First-principles data

According to B3LYP-D4/C-PCM, the first transition state in the aqueous oxidation of the Si-P bond of SiH2(OH)-PH2 (a cluster model of phosphorus-doped silicon) by H2SO5 (3 further explicit waters, etchant at 1 mol/L, its parts already together, multistep oxidation; at this point: P-O forms, O-O breaks and H transfer) has a Si–P(leaving group) distance of 2.266 Å and an imaginary frequency magnitude of 524 cm⁻¹.